## HfZrO4 in Cmmm, C on Zr's site
DD-RSH-CAM results
remark: a further charge may be stable
lower end of the stable charge-state range: -2 e

## calcium fluoride (CaF₂) in Fm-3m, S_F defect
HSE06 hybrid DFT results
remark: a further charge may be stable; not checked against measurements
lower end of the stable charge-state range: -1 e